Computed values

When interstitial zinc near the interface between amorphous Al<sub>2</sub>O<sub>3</sub> and the underlying amorphous InGaZn<sub>4</sub>O<sub>7</sub> (4.0 Å into the amorphous Al2O3 from interface 1, bonded to 5 O at charge +2) is calculated with TASK (remark: one site in one model; shallow levels aren't counted), the stable charge across the gap of amorphous InGaZn4O7 is 2 e.